H2Zn2O3 (space group P-3m1) by rev-vdW-DF2 → mean atomic volume 8.8 Å³/atom